DFT results

Compound	Space group	Theory	Remark	Result
Al2GaInSb4	Cm, #8	HSE06	-	calculated E_g 1.0 eV
Pt2ReTi3	P4/mmm, #123	HSE06	without LO-TO splitting	top zone-centre optical mode 319 1/cm